Compound & Space group & System & Theory & Theoretical electronic band gap [eV] & measured \\
\hline
monoclinic Ba2Br2CN2 & C2/m, #12 & under biaxial strain of -0.5% in the (001) plane & DD-RSH-CAM+SOC & 6.42 & - \\
rhombohedral LiSbSe2 & R-3m, #166 & - & MS0 & 0.80 & - \\
Ti2InB6 & R-3m & - & PBEsol+DMFT & 0.00 & - \\
C15 Cr2Nb & - & - & HISS+SOC & 0.00 & - \\
YScIn2N4 & Pmm2 & -3% uniaxial strain along [001] & HSE06 hybrid DFT & 2.64 & - \\
GaBNAs & Amm2 & - & HSE06+D3(BJ) & 2.37 & - \\
rhombohedral Ga & R-3m, #166 & under an applied pressure of 2 GPa & DFT-LDA & 0.00 & Ga (Cmce) at ambient pressure: band gap 0 eV (a metal, no gap) \\
orthorhombic Mo2Ta & Cmmm, #65 & - & HSE06 hybrid DFT & 0.00 & - \\